Calculated properties

When a freestanding 1.13-nm-thick (112̄0)-oriented thin film of MoP (No. 187) (7-atomic-layer slab, ordered N adsorption on the top side at a coverage of 5.6 × 10¹⁴ atoms/cm², conduction along [11̄00] at 300 K) is calculated with RPBE on rescaled r2SCAN geometries (remark: not checked against measurements; functionals differ widely on its moments), the width-normalised Sharvin conductance G_Sh/W is 4.19 G₀/nm, the area-normalized ballistic conductance is 0.285 ×10¹⁵ S/m², the (G_bal/A)/(G_bal/A)_bulk is 0.477 and the ratio of electrical conductivity to that of the bulk for a common constant relaxation time is 0.149.
When a free-standing 1.1 nm thick (100) film of CuAl2 (I4/mcm) (11 atomic layers, both faces Al-terminated and cut 1.09 Å above the next Al layer, with 3.5 F atoms/nm² adsorbed in an ordered layer on the top face, 300 K, current along [010]) is calculated with RPBE on rescaled r2SCAN geometries (remark: not checked against measurements; partly reconstructed from the ideal cut), the width-normalised Sharvin conductance G_Sh/W is 10.6 G₀/nm, the area-normalized ballistic conductance is 0.729 ×10¹⁵ S/m², the (G_bal/A)/(G_bal/A)_bulk is 0.774, the ratio of electrical conductivity to that of the bulk for a common constant relaxation time is 0.598 and the ballistic conductance relative to the clean film along the same crystal direction is 0.828.
We ran RPBE on rescaled r2SCAN geometries on a freestanding 1.73-nm-thick (111)-oriented thin film of AuAl₂ (No. 225) (15 atomic planes, Al termination top and bottom, bulk-truncated d_12(Al–Au) = 0.87 Å, 300 K, I ∥ [12̄1]) (remark: not checked against measurements) and found that its ballistic conductance per unit width for a Fermi level shift of -0.2 eV is 13.6 G₀/nm, its ballistic conductance per unit width for a Fermi level shift of -0.1 eV is 14.5 G₀/nm, its ballistic conductance per unit width for a Fermi level shift of +0.1 eV is 14.2 G₀/nm and its ballistic conductance per unit width for a Fermi level shift of +0.2 eV is 13.1 G₀/nm.
We ran r2SCAN on a freestanding 1.17-nm-thick (110)-oriented thin film of Nb (No. 229) (5-atomic-layer slab, ordered H adsorption on the top side at a coverage of 6.4 × 10¹⁴ atoms/cm², conduction along [11̄1̄] at 300 K) (remark: not checked against measurements) and found that its ballistic conductance per unit width for a Fermi level shift of -0.2 eV is 19.8 G₀/nm, its ballistic conductance per unit width for a Fermi level shift of -0.1 eV is 18.3 G₀/nm, its ballistic conductance per unit width for a Fermi level shift of +0.1 eV is 16.5 G₀/nm and its ballistic conductance per unit width for a Fermi level shift of +0.2 eV is 16.0 G₀/nm.